Formula & Space group & System & Theory & Result \\
\hline
magnesium acetylide & P4$_2$/mnm, No. 136 & Fe-for-Mg substitution, 1/16 substitution & MACE-MPA-0 (machine-learned potential) & energy of substitution 2.29 eV \\
ScZrBi & P4/nmm, No. 129 & (100) surface plane, 10.6 Å thick & DFT-PBEsol & near-Fermi-level density of states (DOS, window half-width ≈ 0.2 eV) 1.162 states/eV per atom \\
Sr5As3 & P63/mcm & Ge substituting for As, 1 in 12 & DFT (LDA) & near-Fermi-level density of states (DOS, window half-width ≈ 0.4 eV) 0.232 states/eV per atom \\
Mg3Se2Te & Cc & (010) surface, 6.5 Å film & DFT-HSE06 & IP 6.35 eV \\